[r2SCAN+SOC] In2 La2 Ni15 [R-3m, No. 166]: orbital moment per La atom (M ∥ c) = -0.007 μB, orbital contribution to the La magnetic moment with spins oriented along the a axis = -0.008 μB
[r2SCAN+SOC] Ni2 Pt1 Sc1 [P4/mmm, No. 123]: orbital contribution to the Ni magnetic moment with spins oriented along the a axis = 0.013 μB
[r2SCAN+SOC] Fe1 V7 [I4/mmm, No. 139]: orbital moment per Fe atom (M ∥ c) = 0.027 μB, orbital contribution to the Fe magnetic moment with spins oriented along the a axis = 0.026 μB
[r2SCAN+SOC] Ni2 Pd3 Pt3 [Immm, No. 71]: orbital contribution to the Ni magnetic moment with spins oriented along the a axis = 0.035 μB, Ni orbital moment for magnetization along the b axis = 0.036 μB
[r2SCAN+SOC] TiCoPt [Cmcm]: Ti orbital moment for magnetization along the b axis = -0.029 μB, Pt orbital moment for magnetization along the b axis = 0.025 μB, orbital contribution to the Ti magnetic moment with spins oriented along the a axis = 0.002 μB, orbital contribution to the Co magnetic moment with spins oriented along the a axis = 0.051 μB
[r2SCAN+SOC] Fe1 Pd6 Pt2 [P42/mnm, No. 136]: orbital moment per Fe atom (M ∥ c) = 0.073 μB, orbital moment per Pt atom (M ∥ c) = 0.153 μB, orbital contribution to the Fe magnetic moment with spins oriented along the a axis = 0.080 μB, orbital contribution to the Pt magnetic moment with spins oriented along the a axis = 0.135 μB
[r2SCAN+SOC] Nb2FeNi3 [P63/mmc]: orbital moment per Ni atom (M ∥ c) = 0.028 μB, orbital contribution to the Fe magnetic moment with spins oriented along the a axis = 0.049 μB
[r2SCAN+SOC] YTi4Co5 [P4/mmm]: orbital moment per Y atom (M ∥ c) = -0.007 μB